DFT results

When an interstitial H2 molecule in amorphous In-Ga-Zn oxide (In:Ga:Zn = 2:1:1) (mean over sites beside voids) is calculated with HSE06 + transition-state theory with r2SCAN prefactors (remark: a learned potential made the glass; not checked against measurements), the log10 rate constant (s⁻¹) for the lowest-barrier conversion of H₂ into one metal-bound H and a hydroxyl, q = 0, T = 100 °C is 5.9, the log10 rate constant (s⁻¹) for the lowest-barrier conversion of H₂ into one metal-bound H and a hydroxyl, q = 0, T = 250 °C is 7.6 and the log10 rate constant (s⁻¹) for the lowest-barrier conversion of H₂ into one metal-bound H and a hydroxyl, q = 0, T = 400 °C is 8.6.
We ran HSE06 + transition-state theory with r2SCAN prefactors on interstitial H₂ in a-InGaZnO₄ (mean over sites beside voids) (remark: a learned potential made the glass; not checked against measurements) and found that its log10 rate constant (s⁻¹) for the lowest-barrier conversion of H₂ into one metal-bound H and a hydroxyl, q = 0, T = 100 °C is 6.2, its log10 rate constant (s⁻¹) for the lowest-barrier conversion of H₂ into one metal-bound H and a hydroxyl, q = 0, T = 250 °C is 7.8 and its log10 rate constant (s⁻¹) for the lowest-barrier conversion of H₂ into one metal-bound H and a hydroxyl, q = 0, T = 400 °C is 8.7.
We ran HSE06 + transition-state theory with r2SCAN prefactors on H_i defect in amorphous In-Zn oxide, cation ratio In:Zn = 1:1 (mean value over the sites) (remark: a learned potential made the glass; not checked against measurements) and found that its base-10 logarithm of the transition-state-theory rate (per second) of the lowest-barrier proton migration step to another O, q = +1, 100 °C is 4.5, its base-10 logarithm of the transition-state-theory rate (per second) of the lowest-barrier proton migration step to another O, q = +1, 250 °C is 6.9 and its base-10 logarithm of the transition-state-theory rate (per second) of the lowest-barrier proton migration step to another O, q = +1, 400 °C is 8.1.
When an interstitial H2 molecule in amorphous In-Ga-Zn oxide (In:Ga:Zn = 1:4:1) (mean over sites beside voids) is calculated with DD-PBE0 + transition-state theory with r2SCAN prefactors (remark: a learned potential made the glass; not checked against measurements), the log10 rate constant (s⁻¹) for the lowest-barrier conversion of H₂ into one metal-bound H and a hydroxyl, q = 0, T = 100 °C is 1.6, the log10 rate constant (s⁻¹) for the lowest-barrier conversion of H₂ into one metal-bound H and a hydroxyl, q = 0, T = 250 °C is 4.6 and the log10 rate constant (s⁻¹) for the lowest-barrier conversion of H₂ into one metal-bound H and a hydroxyl, q = 0, T = 400 °C is 6.2.
We ran HISS + transition-state theory with r2SCAN prefactors on interstitial hydrogen in amorphous indium gallium zinc oxide (In:Ga:Zn = 1:1:4) (mean value over the sites) (remark: a learned potential made the glass; not checked against measurements) and found that its base-10 logarithm of the transition-state-theory rate (per second) of the lowest-barrier proton migration step to another O, q = +1, 100 °C is 5.1, its base-10 logarithm of the transition-state-theory rate (per second) of the lowest-barrier proton migration step to another O, q = +1, 250 °C is 7.4 and its base-10 logarithm of the transition-state-theory rate (per second) of the lowest-barrier proton migration step to another O, q = +1, 400 °C is 8.7.
We ran HISS + transition-state theory with r2SCAN prefactors on an O vacancy holding two H in amorphous In-Ga oxide (In:Ga = 1:5) (mean value over the sites) (remark: a learned potential made the glass; not checked against measurements) and found that its log10 of the lowest-barrier reaction rate (per second) from two H on metals to one H on metal and a hydroxyl at 100 °C in charge state 0 is -3.7, its log10 of the lowest-barrier reaction rate (per second) from two H on metals to one H on metal and a hydroxyl at 250 °C in charge state 0 is 1.1 and its log10 of the lowest-barrier reaction rate (per second) from two H on metals to one H on metal and a hydroxyl at 400 °C in charge state 0 is 3.8.
When an interstitial H2 molecule in amorphous In-Ga-Zn oxide (In:Ga:Zn = 1:2:1) (mean over sites beside voids) is calculated with HISS + transition-state theory with r2SCAN prefactors (remark: a learned potential made the glass; not checked against measurements), the log10 rate constant (s⁻¹) for the lowest-barrier conversion of H₂ into one metal-bound H and a hydroxyl, q = 0, T = 100 °C is 4.1, the log10 rate constant (s⁻¹) for the lowest-barrier conversion of H₂ into one metal-bound H and a hydroxyl, q = 0, T = 250 °C is 6.3 and the log10 rate constant (s⁻¹) for the lowest-barrier conversion of H₂ into one metal-bound H and a hydroxyl, q = 0, T = 400 °C is 7.4.
When an O vacancy in amorphous In-Zn oxide (In:Zn = 1:2) (mean over sites) is calculated with HISS + transition-state theory with r2SCAN prefactors (remark: a learned potential made the glass; not checked against measurements; only 11 of 28 sites gave a value; in r2SCAN it would probably ionise first at most sites; a larger cell would probably lower r2SCAN's barrier at most sites), the lg(k/s⁻¹) of lowest-barrier vacancy hopping at 100 °C in charge state 0 is -14.2, the lg(k/s⁻¹) of lowest-barrier vacancy hopping at 250 °C in charge state 0 is -6.1 and the lg(k/s⁻¹) of lowest-barrier vacancy hopping at 400 °C in charge state 0 is -1.6.